Computed values

When CdZn5S4Se2 [P3m1, No. 156] (on the lattice of MgZn5S4Se2) is calculated with DD-PBE0, the calculated smallest valence-to-conduction band gap at the same k-point is 2.052 eV.

When AlInSi2S6 [Cm, No. 8] (+1.2% uniaxial strain along [100]) is calculated with rVV10, the calculated smallest valence-to-conduction band gap at the same k-point is 1.581 eV.

We ran HSE on Cs2GeP2 [Ibam, No. 72] (-1.2% biaxial strain in the (100) plane) and found that its calculated smallest valence-to-conduction band gap at the same k-point is 2.404 eV, its elastic strain energy is 1.696 meV per atom and its average in-plane stress (σxx + σyy)/2 (tensile > 0) is -0.665 GPa.

When HfAs2O6F2 [P-3m1, No. 164] (on the lattice of HfP2O6F2) is calculated with RS-DDH, the calculated smallest valence-to-conduction band gap at the same k-point is 7.962 eV.

We ran optB88-vdW on MgZnSSe [R3m, No. 160] (+3% biaxial strain in the (10-10) plane, other dimensions held) and found that its calculated smallest valence-to-conduction band gap at the same k-point is 1.311 eV.

In experiments on unstrained CdSiP2 (I-42d), the smallest direct gap is 2.71 eV (300 K, reflectance spectra). We ran r²SCAN0 on CdSiP2 [I-42d, No. 122] (-1.5% biaxial strain in the (001) plane) and found that its calculated smallest valence-to-conduction band gap at the same k-point is 2.971 eV.

We ran r²SCAN+D4 on CH4 [I-43m] and found that its calculated smallest valence-to-conduction band gap at the same k-point is 8.545 eV.

We ran HSE on ordered Sn0.25Si0.75 [P3m1, No. 156] (-3% uniaxial strain along [0001]) and found that its calculated smallest valence-to-conduction band gap at the same k-point is 0.481 eV.